Crystal; Symmetry; System; Functional; Remark; Result
Hf4C3N; P4/mmm, tetragonal; -; MS0; -; average volume per atom 12.1 A^3/atom
tin oxide SnO; Pmn21, orthorhombic; under biaxial strain of +2% in the (001) plane, other dimensions fixed; r2SCAN+rVV10; -; "mean nearest-neighbor separation 2.115 Å; shortest O–neighbor distance in the first coordination shell 2.115 Å; longest O bond length in the first coordination shell 2.137 Å"
TiHf3CN3; P4/mmm, tetragonal; -; DFT-PBEsol; -; ΔE_f -1.67 eV/atom
LaYOs4; F-43m; -; DFT-PBEsol; -; frequency of the lowest Γ-point optical mode (negative values denote imaginary frequencies) 27.74 cm⁻¹
AgNi4Sn intermetallic; F-43m, cubic; in the unit cell of AgCu4Sn; DFT-PBEsol; -; "mean nearest-neighbor separation 2.592 Å; mean Ni-site bond distance (CN = 6) 2.453 Å"
rubidium potassium cadmium arsenide RbKCd2As2; P4mm, tetragonal; -; DFT-PBEsol; -; average volume per atom 27.8 A^3/atom
Ga2MoWO8F2; P-4m2; -0.8% uniaxial strain along [100]; PET-OMat-S+D3(BJ) (machine-learned potential); -; "ΔE vs. the undeformed cell 0.470 meV per atom; σ (uniaxial, tension positive) -1.374 GPa"
MnP-type PdSi; -; -2.4% (100) biaxial strain; DFT-HSE06; without LO-TO splitting; highest phonon wavenumber at q = 0 (without LO–TO splitting) 404 cm⁻¹
NaSbO2; C2/c; -; DFT-r2SCAN; -; m_h* (harmonic average over directions) 0.941 m0
Al5P4Sb; I-4m2, tetragonal; -; N12; without LO-TO splitting; highest phonon wavenumber at q = 0 (without LO–TO splitting) 464 cm⁻¹
Hg3Cd3S2Se4; P-3m1, trigonal; in the unit cell of Cd3Sn3S2Se4; PET-OMat-S (machine-learned potential); -; frequency of the lowest Γ-point optical mode (negative values denote imaginary frequencies) -89.73 cm⁻¹
cadmium mercury zinc sulfide CdHgZn2S4; I-42m, tetragonal; -; DFT-r2SCAN; -; "frequency of the lowest Γ-point optical mode (negative values denote imaginary frequencies) 48.83 cm⁻¹; average high-frequency dielectric constant 6.177; isotropically averaged refractive index n(λ → ∞) 2.485"
Pt2InSn intermetallic; P4/mmm, tetragonal; -; DFT-HSE06; -; frequency of the lowest Γ-point optical mode (negative values denote imaginary frequencies) 28.05 cm⁻¹
indium bismuth telluride In3BiTe4; I4/mmm, tetragonal; -; r2SCAN+SOC; -; ΔE_f -0.31 eV/atom
palladium antimonide PdSb2; Pnnm, orthorhombic; [010] axis strained uniaxially by -1.2%; SCAN; -; "near-Fermi-level density of states (DOS, window half-width ≈ 0.2 eV) 0.346 states/eV per atom; ΔE vs. the undeformed cell 1.500 meV per atom; σ (uniaxial, tension positive) -1.841 GPa"
TiPtPd2 intermetallic; Cmcm, orthorhombic; -; DFT-r2SCAN; -; ρ(300 K) 26.5 micro-ohm cm